Simulation summary

- orthorhombic BiAuNa2 [Cmcm, no. 63]: DFT-HSE06 calculated band-gap energy 0.65 eV